## Fe2S2SeTe in Pm
r2SCAN results
d_min(Se–first shell): 2.355 angstrom
longest center-to-vertex distance in the Se coordination polyhedron: 2.576 angstrom

## Mn6S4SeTe in Cm
HSE06 results
remark: not the ground state
d_min(Se–first shell): 2.573 angstrom
longest center-to-vertex distance in the Se coordination polyhedron: 2.594 angstrom

## Al2Ga2S5Se in C2
HSE06 results
d_min(Se–first shell): 2.509 angstrom
longest center-to-vertex distance in the Se coordination polyhedron: 2.565 angstrom

## BaGeNa2SSe3 in Cm
HSE06 results
d_min(Se–first shell): 2.356 angstrom
longest center-to-vertex distance in the Se coordination polyhedron: 2.366 angstrom

## In2Ga4Te5Se in Cm
HSE06+D3 results
d_min(Se–first shell): 2.447 angstrom
longest center-to-vertex distance in the Se coordination polyhedron: 2.660 angstrom

## Hf5PbSe8 in C2/m
r²SCAN+rVV10 results
d_min(Se–first shell): 2.622 angstrom
longest center-to-vertex distance in the Se coordination polyhedron: 3.099 angstrom

## Se4Te3 in C2/m
r²SCAN+D3(BJ) results
d_min(Se–first shell): 2.476 angstrom
longest center-to-vertex distance in the Se coordination polyhedron: 2.880 angstrom

## NiSbSe4 in C2/m
r²SCAN+rVV10 results
d_min(Se–first shell): 2.414 angstrom
longest center-to-vertex distance in the Se coordination polyhedron: 2.449 angstrom

## AsSe2 in C2/m
r²SCAN+D3(BJ) results
d_min(Se–first shell): 2.370 angstrom
longest center-to-vertex distance in the Se coordination polyhedron: 2.701 angstrom